First-principles data

fluorine substituting for oxygen in amorphous InGaZnO4 generated with a cooling rate of 270 K/ps, where the removed O had bonds to Ga (1.84 Å), Zn (1.98 and 2.15 Å) and In (2.20 Å) by HSE (remark: a learned potential made the glass; not checked against measurements; one site in one model) → reaction energy ΔE for V_O (charge 0) + ½F2 → filled site (charge +1) with EF at the conduction band minimum (negative if favourable) -4.19 eV, reaction energy ΔE for V_O (charge +2) + ½F2 → filled site (charge +1) with EF at the conduction band minimum (negative if favourable) -4.98 eV